First-principles data

[DLPNO-CCSD(T)/CBS//B3LYP-D4 plus ωB97M-V/SMD solvation] aqueous cleavage of the Si-O bond of Si(SiH3)3-OH (a cluster model of silicon) by acid hydrolysis with H3O⁺, 3 further explicit waters, etchant at 1 mol/L, associative path (remark: this method missed its lab check; probably too high, as the hydronium must stay beside the bond): Gibbs energy change ΔG for forming the prereaction complex from the separated reactants at 25 °C = 31.2 kJ mol⁻¹, free energy of the adduct intermediate relative to the isolated reactants at 25 °C = 80.8 kJ mol⁻¹, Gibbs energy ΔG of the post-reactive complex relative to the reactants at infinite separation (25 °C) = 28.8 kJ mol⁻¹